{"compound": "Cd4ZnS5", "space_group": "R3m", "method": "r²SCAN", "energy of formation [eV per atom]": -0.84}
{"compound": "PbCa2I6", "space_group": "P-31m, #162", "system": "2D slab, number of layers: 1", "method": "r2SCAN+D3(BJ)", "energy of formation [eV per atom]": -1.68}
{"compound": "VOBr2I", "space_group": "C2/m", "method": "rev-vdW-DF2", "energy of formation [eV per atom]": -1.36}
{"compound": "In3Rh3Nb3Li2Na", "space_group": "Imm2, #44", "method": "BLYP", "remark": "doubtful: it includes the strain energy of another functional's geometry", "energy of formation [eV per atom]": -0.21}
{"compound": "TiIrCuAl", "space_group": "F-43m", "method": "PBEsol", "energy of formation [eV per atom]": -0.65}
{"compound": "Al2Ge2O7", "space_group": "C2/c", "method": "r²SCAN", "energy of formation [eV per atom]": -2.52}
{"compound": "RhCoAl2", "space_group": "Fm-3m", "method": "MS-B86bl", "remark": "doubtful: it includes the strain energy of another functional's geometry", "energy of formation [eV per atom]": -0.88}
{"compound": "KTl2TaSe4", "space_group": "I-42m", "method": "MACE-MPA-0 (machine-learned potential)", "energy of formation [eV per atom]": -0.79}
{"compound": "Ti2NiPd5", "space_group": "I4/mmm", "method": "r²SCAN", "energy of formation [eV per atom]": -0.60}
{"compound": "Al5N3As2", "space_group": "C2, #5", "method": "HSE06", "energy of formation [eV per atom]": -0.87}
{"compound": "InScTe2", "space_group": "R-3m, #166", "method": "PBEsol", "energy of formation [eV per atom]": -0.84}
{"compound": "NbTa3Ti4C8", "space_group": "C2/m, #12", "method": "SCAN+rVV10", "remark": "doubtful: it includes the strain energy of another functional's geometry", "energy of formation [eV per atom]": -0.89}
{"compound": "Zr3O2", "space_group": "R-3c", "method": "MS1", "remark": "doubtful: it includes the strain energy of another functional's geometry", "energy of formation [eV per atom]": -2.18}
{"compound": "Al4NiRh2Ir", "space_group": "R-3m, #166", "method": "r²SCAN", "energy of formation [eV per atom]": -0.97}
{"compound": "MgTaN2", "space_group": "I41/amd", "method": "r2SCAN+SOC", "energy of formation [eV per atom]": -1.29}
{"compound": "HfSrP2", "space_group": "R3m, #160", "method": "r²SCAN", "energy of formation [eV per atom]": -1.33}
{"compound": "TiHf3As4", "space_group": "P3m1, #156", "method": "HSE06", "remark": "doubtful: it includes the strain energy of another functional's geometry", "energy of formation [eV per atom]": -1.13}
{"compound": "SrGeF6", "space_group": "R-3m, #166", "method": "optB88-vdW", "energy of formation [eV per atom]": -3.28}
{"compound": "CuGeO3", "space_group": "P21/c, #14", "method": "SevenNet-l3i5 (machine-learned potential)", "energy of formation [eV per atom]": -1.11}
{"compound": "Sr2PdAg", "space_group": "Fm-3m", "method": "PET-MAD-S 1.6 (machine-learned potential)", "energy of formation [eV per atom]": -0.40}
{"compound": "CuCa4Se5", "space_group": "Immm, #71", "method": "HSE06", "remark": "doubtful: it includes the strain energy of another functional's geometry", "energy of formation [eV per atom]": -1.67}
{"compound": "InGaTe2", "space_group": "P-3m1", "method": "r2SCAN+D3(BJ)", "energy of formation [eV per atom]": -0.41}
{"compound": "TiSn2Te6", "space_group": "P-31m, #162", "method": "mBEEF", "remark": "doubtful: it includes the strain energy of another functional's geometry", "energy of formation [eV per atom]": -0.26}
{"compound": "RhAs", "space_group": "Pnma, #62", "method": "HSE06", "remark": "doubtful: it includes the strain energy of another functional's geometry", "energy of formation [eV per atom]": -0.71}